Compound	Symmetry	Theory	Heat of formation [eV/atom]
TiWRh<sub>3</sub>Co<sub>3</sub>	P-4m2	SevenNet-0 (machine-learned potential)	-0.3